Computed values

compound  symmetry  case  functional  remark  result
ZrMoTiTe6  R3  -  vdW-DF-cx  doubtful: it includes the strain energy of another functional's geometry  Mo2TiTe6–Zr2TiTe6 mixing energy (R-3 endmembers as reference) 34.28 meV/atom
RhAu  I41/amd, tetragonal  -  r2SCAN+D3(BJ)  -  electronic density of states near the Fermi level (within about 0.2 eV) 0.712 states/eV per atom; mean Fermi speed 4.411 10⁵ m/s; near-E_F spin polarization -51.46 %; largest on-site spin moment 1.032 μB
Cu2CrS4  P-42m  +1% biaxial strain in the (001) plane  DFT-LDA  -  strain energy 1.387 meV/atom; avg. in-plane stress (+ = tension) 1.403 GPa
Mg3Zn2S3Se2  R3m  -1.5% uniaxial strain along [1-100]  DFT (PBEsol)  without LO-TO splitting  maximum zone-center phonon frequency (no LO-TO splitting) 384 cm⁻¹